{"compound": "tetragonal Zr5Mn4Pd", "space_group": "P4/mmm", "method": "r2SCAN meta-GGA", "largest spin moment within a sphere [μB]": 3.72}
{"compound": "monoclinic Fe3CuSb8", "space_group": "P2/m", "method": "r2SCAN meta-GGA", "largest spin moment within a sphere [μB]": 2.10}
{"compound": "monoclinic NiAu2GeO4", "space_group": "P2/m", "method": "r²SCAN+U", "largest spin moment within a sphere [μB]": 1.68}
{"compound": "triclinic SrCaCo(PO4)2", "space_group": "P-1", "method": "r²SCAN+U", "largest spin moment within a sphere [μB]": 2.58}
{"compound": "monoclinic Rb2PaPu2S6", "space_group": "C2/m", "method": "r²SCAN+rVV10", "largest spin moment within a sphere [μB]": 4.73}
{"compound": "hexagonal ordered Cr2Ga0.5Al0.5C", "space_group": "P-6m2", "method": "r2SCAN meta-GGA", "largest spin moment within a sphere [μB]": 1.42, "best other order less best altermagnet [meV per magnetic atom]": -161}
{"compound": "CrSnF5", "space_group": "Immm", "method": "r²SCAN+U", "largest spin moment within a sphere [μB]": 2.40}
{"compound": "cubic TiCoIrGa", "space_group": "F-43m", "method": "r2SCAN meta-GGA", "largest spin moment within a sphere [μB]": 1.47}
{"compound": "FeInO", "space_group": "P4/mmm", "method": "r²SCAN+rVV10", "largest spin moment within a sphere [μB]": 3.34}
{"compound": "trigonal RaCoOsO6", "space_group": "P312", "method": "r²SCAN+U", "largest spin moment within a sphere [μB]": 0.42}
{"compound": "tetragonal Sc5AuIn4", "space_group": "P4/mmm", "method": "r2SCAN meta-GGA", "largest spin moment within a sphere [μB]": 0.38}
{"compound": "orthorhombic MgFeInO4", "space_group": "Imma", "method": "r²SCAN+U", "largest spin moment within a sphere [μB]": 3.86}